Simulation summary

Pt₂Ir₅La₁₂ [C2/m] was studied in DFT (r2SCAN), where its orbital-resolved DOS at EF for La 5d (eV⁻¹ per La atom) equals 0.84, its orbital-resolved DOS at EF for La 4f (eV⁻¹ per La atom) equals 0.079, its orbital-resolved DOS at EF for Ir 5d (eV⁻¹ per Ir atom) equals 0.17 and its orbital-resolved DOS at EF for Pt 5d (eV⁻¹ per Pt atom) equals 0.064.
Within DFT (r2SCAN), Zr3Co2Au3 [P-62m] is found to have a magnitude of the Co quadrupole coupling constant of 76.1 MHz and a highest NQR transition frequency for Co of 16.3 MHz.
La2Ga2IBr [P3m1] was studied in r2SCAN+rVV10, where its volume equals 30.7 A^3/atom.
Within r2SCAN+rVV10, La4GeSb2 [I-42d] is found to have a Ge 4p electron count per atom (filled states) of 3.0, a band center ε_4p − EF of occupied Ge states of -1.59 eV, a Sb 5s electron count per atom (filled states) of 1.5, a band center ε_5s − EF of occupied Sb states of -9.29 eV, a Sb 5p electron count per atom (filled states) of 3.6 and a band center ε_5p − EF of occupied Sb states of -2.56 eV.